{"formula": "MnCmGe2O7", "sg": "Cmme", "xc": "r²SCAN+U", "hole mass (along b) [m_e]": 2.5, "hole mass (along c) [m_e]": 6.5, "hole mass (along a) [m_e]": 9.7}
{"formula": "trigonal ErNiNpO6", "sg": "#163", "xc": "r²SCAN+U", "hole mass (in the ab plane) [m_e]": 12}
{"formula": "tetragonal NaAcO2", "sg": "#141", "xc": "r²SCAN", "hole mass (in the ab plane) [m_e]": 0.82, "hole mass (along c) [m_e]": 8.3}
{"formula": "U2(C2O4)F6·2H2O", "sg": "C2/c", "xc": "r²SCAN+U", "hole mass (along c) [m_e]": 27}
{"formula": "tetragonal AgSiBO4", "sg": "#82", "xc": "r²SCAN", "hole mass (in the ab plane) [m_e]": 3.9, "hole mass (along c) [m_e]": 18}
{"formula": "orthorhombic BaV(BF4)F6", "sg": "#62", "xc": "r²SCAN", "hole mass (along b) [m_e]": 26}
{"formula": "orthorhombic Cs2Zn3Se4", "sg": "#72", "xc": "r²SCAN+rVV10", "hole mass (along b) [m_e]": 1.6, "hole mass (along a) [m_e]": 1.6, "hole mass (along c) [m_e]": 2.4}
{"formula": "monoclinic Rb3PrSm2Te6", "sg": "#12", "xc": "r²SCAN+rVV10", "hole mass (along b) [m_e]": 0.39, "hole mass (along a) [m_e]": 0.39, "hole mass (normal to the ab plane) [m_e]": 2.3}
{"formula": "rhombohedral Sc6OsO12", "sg": "#148", "xc": "r²SCAN", "hole mass (in the ab plane) [m_e]": 33, "hole mass (along c) [m_e]": 34}
{"formula": "monoclinic SrCoWO6", "sg": "#5", "xc": "r²SCAN+U", "hole mass (at 3° from c) [m_e]": 4.4, "hole mass (at 3° from the normal to the bc plane) [m_e]": 4.5, "hole mass (along b) [m_e]": 4.7}
{"formula": "Cu2PtCl6", "sg": "R-3", "xc": "r²SCAN+rVV10", "hole mass (in the ab plane) [m_e]": 6.0, "hole mass (along c) [m_e]": 21}
{"formula": "monoclinic (H3O)2SnCl6·8H2O", "sg": "#14", "xc": "r²SCAN+rVV10", "hole mass (along b) [m_e]": 3.4}
{"formula": "Rb3Ba2RuO6", "sg": "C2/m", "xc": "r²SCAN", "hole mass (along a) [m_e]": 2.6, "hole mass (normal to the ab plane) [m_e]": 50}
{"formula": "tetragonal GdBiCu2O2S2", "sg": "#99", "xc": "r²SCAN", "hole mass (in the ab plane) [m_e]": 2.3, "hole mass (along c) [m_e]": 7.0}
{"formula": "monoclinic Cu2HfS3", "sg": "#11", "xc": "r²SCAN+rVV10", "hole mass (along b) [m_e]": 0.41, "hole mass (at 3° from c) [m_e]": 43}
{"formula": "tetragonal Na2BaSiS4", "sg": "#121", "xc": "r²SCAN+rVV10", "hole mass (in the ab plane) [m_e]": 1.4, "hole mass (along c) [m_e]": 1.7}
{"formula": "tetragonal ordered PbZr0.5Ti0.5O3", "sg": "#99", "xc": "r²SCAN", "hole mass (in the ab plane) [m_e]": 0.50, "hole mass (along c) [m_e]": 1.2}
{"formula": "tetragonal Ba9Ge4O", "sg": "#87", "xc": "r²SCAN", "hole mass (in the ab plane) [m_e]": 1.4, "hole mass (along c) [m_e]": 0.84}
{"formula": "triclinic Pb2WF8", "sg": "#2", "xc": "r²SCAN+U+rVV10", "hole mass (along [101]) [m_e]": 10}
{"formula": "monoclinic Ca2CeHfN4", "sg": "#10", "xc": "r²SCAN", "hole mass (at 2° from a) [m_e]": 0.41, "hole mass (along b) [m_e]": 0.75, "hole mass (at 2° from the normal to the ab plane) [m_e]": 1.6}
{"formula": "monoclinic FeGaSbO6", "sg": "#15", "xc": "r²SCAN+U", "hole mass (at 19° from the normal to the ab plane) [m_e]": 1.6, "hole mass (along b) [m_e]": 2.1, "hole mass (at 19° from a) [m_e]": 5.2}
{"formula": "rhombohedral Sr3EuRhO6", "sg": "#167", "xc": "r²SCAN", "hole mass (in the ab plane) [m_e]": 4.4, "hole mass (along c) [m_e]": 4.6}
{"formula": "orthorhombic ordered Mg0.5Cd0.5Se", "sg": "#31", "xc": "r²SCAN+rVV10", "hole mass (along a) [m_e]": 0.28, "hole mass (along c) [m_e]": 1.9}
{"formula": "orthorhombic CsYHgSe3", "sg": "#63", "xc": "r²SCAN+rVV10", "hole mass (along a) [m_e]": 0.29, "hole mass (along c) [m_e]": 1.3, "hole mass (along b) [m_e]": 4.6}
{"formula": "triclinic C22H26Cl2N6Pd", "sg": "#2", "xc": "r²SCAN+rVV10", "hole mass (along a) [m_e]": 6.5}
{"formula": "monoclinic NaIBr", "sg": "#12", "xc": "r²SCAN+rVV10", "hole mass (along b) [m_e]": 0.44, "hole mass (at 30° from c) [m_e]": 41}
{"formula": "monoclinic Ag2CoV2S6", "sg": "#12", "xc": "r²SCAN", "hole mass (at 23° from c) [m_e]": 3.3, "hole mass (at 13° from [101]) [m_e]": 7.3, "hole mass (along b) [m_e]": 10}
{"formula": "monoclinic MnTcO4Br", "sg": "#12", "xc": "r²SCAN+U", "hole mass (at 13° from a) [m_e]": 6.1, "hole mass (at 13° from the normal to the ab plane) [m_e]": 12, "hole mass (along b) [m_e]": 13}
{"formula": "Na2Ag3OsO6", "sg": "C2/m", "xc": "r²SCAN", "hole mass (at 3° from c) [m_e]": 0.33, "hole mass (at 3° from the normal to the bc plane) [m_e]": 5.2, "hole mass (along b) [m_e]": 17}
{"formula": "Cs2LiIrCl6", "sg": "P-3m1", "xc": "r²SCAN+rVV10", "hole mass (in the ab plane) [m_e]": 5.3, "hole mass (along c) [m_e]": 2.6}
{"formula": "zinc silicate-V", "sg": "#74", "xc": "r²SCAN", "hole mass (along a) [m_e]": 0.60, "hole mass (along b) [m_e]": 7.7, "hole mass (along c) [m_e]": 15}
{"formula": "orthorhombic Ca3SnTe4", "sg": "#65", "xc": "r²SCAN+rVV10", "hole mass (along a) [m_e]": 0.57, "hole mass (along c) [m_e]": 1.8, "hole mass (along b) [m_e]": 9.0}